Relaxed structures from a DFT study of C on N's site at the threading screw (c-type) dislocation in AlN (P63mc)

They can include metastable forms and reference structures, such as a clean host or a free molecule. Learned potentials proposed many of the starting structures, and made any amorphous part.

The defect in the dipole's cell (Al336CN335, net moment 1 μB), relaxed in r2SCAN:
672
Lattice="17.0646 -18.8737 2.4891 20.2065 18.8737 -2.4891 0 0 9.9566" pbc="T T T"
N 26.643 11.692 -1.417
N 17.368 11.68 -1.317
N 15.809 14.357 -1.296
N 20.454 11.698 -1.198
N 23.549 11.702 -1.233
N 18.889 14.413 -1.083
Al 14.231 9.884 -1.014
N 21.995 14.41 -1.041
Al 26.67 9.889 -0.876
Al 15.804 7.217 -0.821
Al 25.111 7.204 -0.755
Al 17.35 9.885 -0.759
Al 15.784 12.552 -0.811
N 20.42 17.113 -0.781
Al 20.452 9.891 -0.65
Al 23.558 9.896 -0.691
Al 25.116 12.585 -0.673
Al 17.353 4.5 -0.559
Al 18.903 7.189 -0.647
Al 22.008 7.194 -0.626
Al 18.892 12.589 -0.611
Al 22.002 12.59 -0.568
Al 20.458 4.496 -0.474
Al 23.568 4.499 -0.535
Al 17.314 15.278 -0.486
Al 20.437 15.281 -0.377
Al 18.912 1.807 -0.238
Al 22.019 1.807 -0.238
N 34.316 1.799 -0.233
N 4.906 4.509 -0.102
Al 1.782 0.887 0.099
Al 4.885 0.887 0.096
Al 35.925 0.879 0.149
N 7.976 4.614 0.101
Al 14.13 -0.923 0.199
N 31.006 1.739 0.157
N 9.331 2.073 0.174
N 32.809 4.494 0.22
Al 26.533 -0.927 0.252
Al 7.932 0.931 0.254
Al 32.732 0.873 0.293
Al 29.485 -1.441 0.429
N 9.599 7.207 0.407
Al 15.779 -3.58 0.493
Al 25.083 -3.591 0.513
Al 6.447 3.598 0.486
N 11.07 -4.495 0.602
N 11.159 4.498 0.591
N 11.16 9.896 0.552
N 29.742 -4.511 0.695
Al 11.063 1.5 0.673
N 29.693 4.525 0.662
Al 12.674 -3.525 0.825
Al 7.978 6.35 0.812
N 12.711 7.2 0.764
Al 26.603 -6.35 0.902
Al 31.281 3.558 0.914
Al 9.445 3.77 0.885
N 28.185 7.208 0.874
N 14.26 9.897 0.887
Al 28.046 -3.749 0.962
N 12.876 1.956 1.04
N 26.632 9.888 1.024
N 7.976 -4.479 1.058
N 31.336 -1.874 1.098
N 14.285 4.548 1.098
N 26.596 4.53 1.097
N 15.82 7.206 1.08
N 25.074 7.208 1.141
N 17.363 9.897 1.139
N 15.809 12.599 1.083
Al 11.136 -6.279 1.18
N 9.558 -1.734 1.224
N 28.133 1.851 1.224
Al 11.119 6.3 1.171
N 20.45 9.898 1.25
N 23.538 9.906 1.209
N 25.089 12.603 1.229
Al 9.575 -8.983 1.319
Al 29.73 -6.304 1.282
N 17.352 4.469 1.341
Al 29.777 6.303 1.277
N 18.904 7.181 1.252
N 21.994 7.189 1.275
Al 12.675 8.994 1.325
N 18.903 12.61 1.287
N 21.994 12.609 1.332
N 4.895 -4.468 1.35
N 20.448 4.472 1.428
N 23.541 4.483 1.366
N 17.346 15.317 1.403
Al 9.565 -3.615 1.514
N 6.42 -1.769 1.532
N 25.087 1.782 1.536
Al 28.222 8.996 1.464
Al 14.226 11.686 1.487
N 20.442 15.308 1.521
Al 8.017 -6.294 1.553
Al 31.274 -3.645 1.628
N 15.78 1.744 1.576
Al 12.707 3.676 1.56
Al 28.183 3.696 1.566
Al 14.239 6.339 1.578
Al 26.651 6.327 1.631
Al 15.79 9.001 1.627
N 3.333 -1.764 1.676
N 34.333 -1.739 1.665
N 18.894 1.765 1.663
N 22.004 1.768 1.665
Al 25.101 8.998 1.715
Al 26.652 11.661 1.666
Al 29.663 1.018 1.782
Al 17.339 6.292 1.813
Al 18.896 8.986 1.802
Al 22.001 8.993 1.834
Al 17.342 11.684 1.758
Al 23.551 11.692 1.845
Al 15.769 14.381 1.757
Al 6.463 -3.604 1.919
Al 15.779 3.602 1.913
Al 25.108 3.616 1.939
Al 20.449 6.291 1.908
Al 23.553 6.3 1.852
Al 20.445 11.689 1.878
N 17.319 -0.933 1.988
N 20.447 -0.926 1.974
N 23.563 -0.926 2.005
N 1.78 0.927 1.999
N 4.889 0.933 2.002
N 35.926 0.932 2.043
Al 18.879 14.386 1.994
Al 21.994 14.384 2.036
Al 3.348 -3.595 2.082
N 14.108 -0.977 2.119
N 26.637 -0.914 2.114
N 29.524 -0.758 2.058
N 7.938 0.945 2.119
Al 18.892 3.597 2.069
Al 22.003 3.599 2.077
Al 7.874 -0.882 2.228
Al 10.668 -0.715 2.206
Al 14.147 0.943 2.186
Al 26.604 0.918 2.199
N 32.734 0.976 2.201
N 18.855 -14.377 2.339
N 18.887 -3.612 2.257
N 22.008 -3.609 2.272
Al 4.88 -0.908 2.342
Al 32.699 -0.935 2.326
Al 17.33 0.907 2.332
Al 23.56 0.916 2.341
Al 20.418 17.074 2.288
N 15.726 -14.381 2.436
N 20.441 -6.293 2.439
N 15.764 -3.618 2.389
N 25.13 -3.601 2.42
Al 1.776 -0.907 2.386
Al 35.915 -0.909 2.392
Al 20.45 0.908 2.359
N 10.97 1.001 2.435
N 6.466 3.623 2.392
N 17.309 -11.69 2.52
N 20.423 -11.677 2.489
N 18.876 -8.989 2.522
N 17.327 -6.299 2.492
N 23.562 -6.291 2.538
N 23.523 -11.642 2.61
N 15.767 -9.002 2.635
N 21.987 -8.973 2.556
N 14.193 -11.681 2.697
N 25.11 -8.982 2.742
N 14.215 -6.336 2.692
N 12.645 -3.678 2.73
Al 15.756 -1.768 2.727
Al 18.889 -1.781 2.66
Al 22.01 -1.778 2.672
Al 3.338 1.783 2.682
N 9.55 3.697 2.745
N 8.024 6.327 2.712
N 26.673 -6.286 2.804
N 28.223 -3.569 2.838
Al 25.131 -1.762 2.784
Al 6.425 1.787 2.779
Al 34.38 1.767 2.806
N 31.298 3.716 2.8
Al 17.303 -15.296 2.885
Al 20.411 -15.293 2.862
N 12.645 -8.987 2.888
Al 20.449 -4.473 2.909
Al 18.872 -12.596 3.038
N 11.077 -11.671 2.998
Al 17.341 -4.478 2.965
Al 23.563 -4.468 2.995
Al 4.901 4.487 2.973
Al 14.192 -15.304 3.06
Al 15.767 -12.599 3.141
Al 21.969 -12.583 3.085
Al 17.335 -9.898 3.148
Al 20.431 -9.883 3.111
Al 18.891 -7.182 3.071
Al 21.991 -7.169 3.098
N 11.088 -6.295 3.082
Al 28.321 -1.698 3.072
Al 9.488 1.851 3.051
N 11.16 6.274 3.072
Al 23.522 -9.862 3.227
N 9.536 -8.98 3.217
Al 15.797 -7.204 3.194
N 29.783 -6.264 3.182
Al 14.251 -4.535 3.176
Al 7.973 4.523 3.231
N 29.741 6.319 3.178
N 12.715 8.965 3.225
Al 14.23 -9.891 3.328
Al 25.091 -7.177 3.283
Al 26.65 -4.464 3.292
Al 12.733 -1.954 3.314
Al 32.893 4.547 3.274
Al 12.664 -12.588 3.386
N 9.424 -3.719 3.384
Al 31.411 1.985 3.384
N 28.089 3.77 3.428
N 28.193 9.003 3.364
N 14.286 11.648 3.385
Al 26.638 -9.875 3.481
Al 12.684 -7.196 3.479
N 7.957 -6.322 3.453
N 31.329 -3.505 3.526
N 12.675 3.522 3.458
N 14.254 6.267 3.472
N 26.609 6.347 3.53
Al 9.566 7.191 3.477
N 15.819 8.964 3.525
Al 11.125 -9.887 3.624
Al 28.197 -7.18 3.595
N 29.665 1.378 3.617
N 25.081 9.007 3.615
Al 11.129 9.882 3.631
N 26.635 11.681 3.567
N 15.878 14.338 3.647
Al 11.105 -4.505 3.667
Al 11.075 4.493 3.688
N 17.356 6.262 3.712
N 18.914 8.968 3.702
N 22 8.987 3.735
N 17.385 11.661 3.653
N 23.548 11.706 3.746
Al 9.569 -7.199 3.838
Al 29.741 -4.475 3.783
N 6.424 -3.572 3.829
N 10.965 -1.374 3.8
N 15.795 3.559 3.804
N 25.081 3.589 3.846
Al 29.767 4.528 3.75
N 20.452 6.27 3.808
N 23.538 6.284 3.754
N 20.46 11.691 3.779
Al 12.666 7.183 3.854
Al 28.218 7.214 3.944
N 18.919 14.394 3.895
N 22.007 14.409 3.937
N 3.332 -3.567 3.981
N 26.584 0.897 4.05
N 18.896 3.569 3.968
N 21.993 3.572 3.976
Al 14.236 9.864 3.969
N 7.897 -0.866 4.075
N 14.141 0.865 4.101
Al 28.011 2.047 4.133
Al 26.662 9.886 4.107
Al 7.965 -4.588 4.174
Al 9.285 -2.049 4.209
N 4.869 -0.875 4.241
N 32.703 -0.867 4.227
N 17.326 0.874 4.225
N 23.551 0.883 4.24
Al 14.206 4.483 4.152
Al 26.615 4.599 4.222
Al 15.784 7.18 4.157
Al 25.091 7.227 4.227
Al 17.35 9.867 4.217
Al 15.813 12.538 4.152
N 20.459 17.11 4.191
N 1.773 -0.877 4.284
N 35.919 -0.873 4.283
N 20.448 0.879 4.257
Al 12.482 1.767 4.262
Al 18.893 7.181 4.329
Al 20.45 9.886 4.327
Al 23.552 9.903 4.288
Al 25.116 12.589 4.306
Al 4.895 -4.496 4.428
Al 17.325 4.487 4.417
Al 23.549 4.505 4.445
Al 21.998 7.195 4.354
Al 18.902 12.576 4.366
Al 22.005 12.59 4.411
Al 20.445 4.493 4.504
Al 17.359 15.262 4.482
Al 31.091 -1.866 4.573
N 15.823 -1.824 4.622
N 18.92 -1.809 4.559
N 22.052 -1.805 4.572
N 3.365 1.809 4.582
Al 15.724 1.799 4.597
Al 20.456 15.279 4.598
Al 6.423 -1.804 4.668
N 25.244 -1.79 4.685
Al 34.322 -1.797 4.693
N 6.506 1.809 4.681
Al 18.882 1.802 4.732
Al 22.004 1.805 4.745
Al 25.111 1.816 4.661
N 34.428 1.816 4.701
N 17.302 -15.262 4.785
N 20.418 -15.26 4.763
N 20.471 -4.492 4.811
Al 3.331 -1.803 4.759
N 18.875 -12.577 4.939
N 17.35 -4.504 4.865
N 23.614 -4.484 4.9
N 9.687 1.855 4.908
N 4.93 4.498 4.875
N 14.185 -15.257 4.954
N 15.759 -12.575 5.042
N 21.986 -12.567 4.986
N 17.333 -9.895 5.048
N 20.443 -9.879 5.012
N 18.898 -7.191 4.972
N 22.016 -7.178 5
Al 20.478 -0.885 5.048
N 23.552 -9.868 5.126
N 15.798 -7.224 5.094
N 14.278 -4.61 5.072
N 12.922 -2.069 5.146
C 28.873 -1.641 5.099
Al 17.369 -0.885 5.059
Al 23.62 -0.878 5.071
Al 1.805 0.886 5.077
Al 4.923 0.883 5.085
Al 35.978 0.881 5.124
N 8.052 4.513 5.122
Al 17.293 -17.093 5.19
N 14.214 -9.874 5.227
N 25.136 -7.187 5.179
N 26.765 -4.48 5.18
Al 14.321 -0.929 5.224
Al 26.873 -0.866 5.154
Al 8.118 0.924 5.184
N 31.55 2.065 5.195
N 32.889 4.601 5.176
N 12.655 -12.531 5.278
Al 18.912 -3.577 5.334
Al 22.029 -3.573 5.347
Al 32.929 0.91 5.324
Al 18.865 -14.395 5.416
N 26.674 -9.889 5.379
N 12.655 -7.197 5.381
N 9.61 7.187 5.374
Al 15.764 -14.395 5.514
N 11.095 -9.876 5.524
N 28.254 -7.207 5.493
Al 20.451 -6.272 5.516
Al 15.808 -3.594 5.454
Al 25.161 -3.562 5.513
Al 6.471 3.58 5.479
N 11.159 9.867 5.529
Al 17.331 -11.696 5.597
Al 20.426 -11.685 5.567
Al 18.889 -8.983 5.599
Al 21.985 -8.969 5.636
Al 17.353 -6.284 5.566
Al 23.561 -6.267 5.617
N 11.094 -4.493 5.567
Al 11.19 -1.497 5.649
Al 29.846 1.368 5.566
N 11.179 4.494 5.582
Al 23.515 -11.666 5.696
Al 15.801 -9 5.715
N 9.541 -7.189 5.739
N 29.899 -4.556 5.677
N 29.75 4.522 5.654
Al 14.237 -11.67 5.773
Al 25.091 -8.979 5.816
Al 14.277 -6.343 5.785
Al 9.576 3.526 5.806
Al 8.016 6.291 5.782
N 12.708 7.18 5.751
N 28.19 7.218 5.845
Al 26.67 -6.279 5.867
Al 12.809 -3.765 5.858
Al 28.331 -3.557 5.901
N 14.267 9.865 5.867
Al 12.684 -8.987 5.966
N 9.376 -1.951 6.021
N 28.067 1.947 5.969
Al 31.421 3.724 5.97
N 14.274 4.479 6.034
N 26.645 9.909 6.006
Al 11.128 -11.667 6.083
Al 11.135 -6.293 6.146
N 7.966 -4.542 6.078
N 26.62 4.554 6.123
N 15.816 7.178 6.053
N 25.081 7.217 6.127
N 17.374 9.866 6.116
N 15.851 12.525 6.053
N 12.693 1.736 6.198
Al 11.115 6.277 6.161
Al 29.781 6.313 6.245
N 18.909 7.173 6.23
N 20.456 9.893 6.229
N 23.544 9.911 6.189
N 25.102 12.615 6.205
Al 9.577 -8.982 6.295
Al 29.764 -6.32 6.28
N 4.897 -4.462 6.328
N 17.354 4.47 6.32
N 23.553 4.475 6.346
N 22 7.187 6.255
Al 12.677 8.975 6.304
N 18.916 12.594 6.269
N 22.004 12.609 6.311
N 31.498 -1.861 6.432
N 20.456 4.47 6.406
Al 28.23 9.005 6.442
N 17.37 15.292 6.391
Al 9.545 -3.672 6.539
N 15.828 1.771 6.501
Al 12.685 3.616 6.491
Al 28.206 3.654 6.538
Al 14.235 6.292 6.532
Al 14.242 11.653 6.457
N 20.459 15.306 6.499
Al 8.012 -6.332 6.555
N 34.461 -1.774 6.593
N 6.471 -1.74 6.564
N 25.145 1.748 6.564
N 18.911 1.767 6.634
N 22.02 1.767 6.646
Al 26.662 6.343 6.622
Al 15.793 8.977 6.601
Al 26.676 11.694 6.644
Al 31.379 -3.706 6.65
N 3.357 -1.76 6.661
Al 25.111 9.01 6.696
Al 17.366 11.645 6.739
Al 17.343 6.288 6.791
Al 23.562 6.296 6.829
Al 18.906 8.974 6.782
Al 22.009 8.991 6.812
Al 23.564 11.697 6.823
Al 15.844 14.268 6.765
Al 6.472 -3.598 6.898
N 20.469 -0.926 6.949
Al 29.98 -0.915 6.88
Al 15.786 3.605 6.891
Al 25.127 3.603 6.915
Al 20.455 6.287 6.887
Al 20.458 11.683 6.857
N 17.362 -0.932 6.964
N 23.589 -0.934 6.965
N 1.81 0.929 6.979
N 4.934 0.935 6.981
N 35.976 0.931 7.03
Al 18.9 3.597 7.044
Al 18.905 14.373 6.972
Al 22.011 14.385 7.014
N 17.312 -17.063 7.09
Al 3.358 -3.592 7.064
N 26.781 -1.004 7.073
N 14.315 -0.942 7.089
Al 26.779 0.932 7.15
N 8.143 0.979 7.105
Al 22.012 3.597 7.057
N 18.902 -3.612 7.235
N 22.018 -3.614 7.247
Al 8.105 -0.941 7.171
Al 11.578 0.721 7.179
Al 14.373 0.884 7.199
N 32.931 0.92 7.193
N 18.871 -14.377 7.317
Al 4.922 -0.905 7.324
Al 32.962 -0.917 7.287
N 29.97 0.834 7.3
Al 17.367 0.909 7.305
Al 20.465 0.908 7.335
Al 23.584 0.908 7.311
Al 20.451 17.071 7.274
N 15.755 -14.368 7.413
N 20.447 -6.297 7.417
N 15.787 -3.621 7.361
N 25.139 -3.627 7.407
N 11.285 -0.996 7.408
Al 1.805 -0.905 7.365
Al 35.978 -0.91 7.37
N 6.487 3.619 7.376
N 17.32 -11.685 7.498
N 20.434 -11.683 7.468
N 18.883 -8.99 7.5
N 21.993 -8.986 7.535
N 17.336 -6.301 7.468
N 23.562 -6.303 7.516
N 23.544 -11.679 7.592
N 15.777 -8.991 7.615
Al 18.913 -1.782 7.64
Al 22.019 -1.781 7.643
N 14.218 -11.647 7.674
N 25.106 -9.01 7.713
N 14.231 -6.322 7.686
N 12.703 -3.693 7.718
Al 15.827 -1.785 7.747
Al 25.129 -1.769 7.717
Al 3.366 1.784 7.657
Al 6.497 1.77 7.715
N 9.606 3.679 7.712
N 8.035 6.334 7.674
Al 20.428 -15.296 7.839
N 26.662 -6.361 7.755
N 28.234 -3.771 7.764
Al 34.431 1.777 7.818
Al 17.321 -15.295 7.864
N 12.651 -8.975 7.866
Al 17.354 -4.483 7.94
Al 20.455 -4.478 7.887
N 31.312 3.601 7.853
Al 14.22 -15.286 8.02
Al 18.88 -12.597 8.017
N 11.092 -11.652 7.985
Al 18.896 -7.184 8.05
N 11.093 -6.269 8.047
Al 23.556 -4.479 7.976
Al 12.764 -1.848 8.023
Al 4.912 4.479 7.954
Al 15.778 -12.589 8.118
Al 21.978 -12.596 8.066
Al 17.34 -9.895 8.128
Al 20.435 -9.889 8.089
Al 21.991 -7.18 8.077
Al 31.288 1.722 8.095
N 11.163 6.295 8.063
N 29.738 6.28 8.145
Al 23.527 -9.891 8.203
N 9.542 -8.96 8.196
Al 15.807 -7.198 8.182
N 29.787 -6.336 8.178
Al 26.627 -4.567 8.23
Al 14.28 -4.519 8.204
Al 28.067 -2.016 8.232
Al 8 4.535 8.16
N 12.714 8.979 8.203
Al 14.24 -9.872 8.31
Al 25.08 -7.213 8.253
Al 9.517 1.956 8.297
Al 32.892 4.485 8.286
N 28.197 8.989 8.342
Al 12.7 -12.537 8.374
N 7.998 -6.264 8.45
N 9.576 -3.518 8.438
N 12.826 3.721 8.361
N 14.293 6.324 8.433
N 14.263 11.673 8.357
Al 26.635 -9.899 8.456
Al 12.688 -7.184 8.452
N 31.427 -3.789 8.51
N 28.186 3.54 8.451
N 26.644 6.296 8.517
Al 9.566 7.192 8.46
N 15.822 8.992 8.502
Al 11.128 -9.871 8.606
Al 28.186 -7.217 8.577
N 29.813 -1.436 8.623
Al 11.146 4.506 8.648
N 25.093 8.994 8.593
Al 11.123 9.876 8.609
Al 11.177 -4.488 8.665
Al 29.792 4.489 8.727
N 17.366 6.276 8.694
N 23.55 6.277 8.729
N 18.914 8.977 8.683
N 22.003 8.987 8.713
Al 9.587 -7.179 8.829
Al 29.743 -4.551 8.754
N 6.455 -3.556 8.79
N 11.283 1.375 8.777
N 15.824 3.574 8.8
N 25.097 3.567 8.809
N 20.459 6.273 8.787
Al 12.682 7.199 8.82
N 18.914 3.572 8.943
Al 28.23 7.198 8.932
N 3.352 -3.566 8.963
N 14.35 0.867 9.046
N 22.006 3.573 8.955
Al 8.046 -4.48 9.132
Al 31.472 -2.039 9.14
N 8.111 -0.863 9.086
N 26.705 0.843 9.073
Al 14.284 4.589 9.15
Al 9.771 -1.765 9.247
N 4.924 -0.872 9.218
N 32.907 -0.897 9.16
N 17.376 0.876 9.205
N 20.463 0.879 9.234
N 23.564 0.874 9.206
Al 12.963 2.051 9.184
Al 26.665 4.517 9.17
N 1.799 -0.877 9.265
N 35.961 -0.88 9.275
Al 28.236 1.856 9.311
Al 4.926 -4.485 9.404
N 18.878 -1.809 9.542
N 21.985 -1.812 9.544
Al 6.527 -1.797 9.585
N 15.741 -1.809 9.649
N 25.042 -1.825 9.612
N 3.335 1.812 9.557
N 6.43 1.826 9.611
Al 15.824 1.807 9.636
Al 25.144 1.806 9.594
N 20.43 -15.26 9.74
Al 3.368 -1.8 9.731
Al 34.408 -1.817 9.718
N 17.314 -15.26 9.765
N 17.318 -4.499 9.844
N 20.44 -4.497 9.789
N 14.2 -15.262 9.925
N 18.874 -12.576 9.918
N 23.551 -4.509 9.875
N 12.56 -1.855 9.88
N 15.758 -12.574 10.019
N 21.987 -12.576 9.966
N 17.323 -9.888 10.028
N 20.434 -9.883 9.99
N 18.881 -7.19 9.952
N 21.994 -7.189 9.977
N 27.84 -2.141 10.046
Al 17.324 -0.881 10.049
Al 20.436 -0.884 10.029
N 23.539 -9.884 10.101
N 15.769 -7.199 10.08
N 26.601 -4.636 10.128
N 14.197 -4.514 10.095
Al 23.519 -0.878 10.055
Al 17.32 -17.09 10.172
N 14.204 -9.881 10.21
N 25.09 -7.236 10.154
N 12.649 -12.574 10.275
Al 18.886 -3.578 10.313
Al 21.99 -3.578 10.327
Al 18.873 -14.394 10.394
N 26.665 -9.895 10.358
N 12.639 -7.193 10.351
Al 15.768 -14.393 10.488
Al 20.426 -11.688 10.545
N 11.091 -9.886 10.504
N 28.219 -7.22 10.479
Al 17.336 -6.278 10.549
Al 20.436 -6.275 10.495
Al 17.327 -11.692 10.576
Al 18.882 -8.983 10.578
Al 21.977 -8.976 10.612
Al 23.536 -6.284 10.592
Al 23.516 -11.675 10.666
Al 15.786 -8.989 10.695
N 9.543 -7.185 10.726
Al 14.229 -11.683 10.756
Al 25.073 -9.004 10.796
Al 14.234 -6.293 10.758
Al 12.677 -8.983 10.945
Al 11.122 -11.684 11.056
N 17.275 -17.066 12.074
